Within PET-OMAD-S (machine-learned potential), Ga1 Mg2 Si1 Sr2 in P2₁/m is found to have an atomic volume of 26.0 A^3/atom. MoMn3Se4 in P-43m was studied in MACE-MPA-0 (machine-learned potential), where its atomic volume equals 22.9 A^3/atom. Ca1 O4 Se1 in I4₁/a was studied in PBEsol, where its atomic volume equals 12.3 A^3/atom. La2PtAs2 in P63/mmc (-1.5% biaxial strain in the (0001) plane) was studied in r2SCAN, where its atomic volume equals 25.0 A^3/atom. Within PET-OMAD-S (machine-learned potential), Ru2AgCu4 in R3m is found to have an atomic volume of 12.9 A^3/atom. Within PBEsol, Br1 Ca2 H3 in P-3m1 (+0.8% strain applied along the [0001] axis) is found to have an atomic volume of 14.5 A^3/atom. Within r2SCAN, Er1 Ir4 Mg1 in F-43m is found to have an atomic volume of 17.0 A^3/atom. Within SevenNet-0 (machine-learned potential), Ru1 Si2 in Fm-3m is found to have an atomic volume of 15.3 A^3/atom. Within PET-OMat-S (machine-learned potential), Ag2 Al1 Sc4 Tl1 in R-3m is found to have an atomic volume of 21.1 A^3/atom. Within r²SCAN+rVV10, Mn1 Se4 Si1 in C2/m (under biaxial strain of +1% in the (100) plane) is found to have an atomic volume of 21.5 A^3/atom. ZrTiTe4 in P2/m (+2% uniaxial strain along [001]) was studied in rev-vdW-DF2, where its atomic volume equals 28.4 A^3/atom. Within r2SCAN, Cd1 Cl6 In1 K1 in P312 is found to have an atomic volume of 29.5 A^3/atom. Within PBEsol, ordered NiGe₀.₅Si₀.₅ in P4/nmm (under biaxial strain of +1.5% in the (001) plane) is found to have an atomic volume of 12.3 A^3/atom. Within GAM, H4 I1 In1 Na2 O4 in P4/nmm is found to have an atomic volume of 15.5 A^3/atom. Within rev-vdW-DF2, Be2F3I in Cm (+0.5% uniaxial strain along [010]) is found to have an atomic volume of 19.1 A^3/atom. Within HSE06, Ag1 La1 O8 W2 in I-4 (+0.5% strain applied along the [110] axis) is found to have an atomic volume of 14.3 A^3/atom.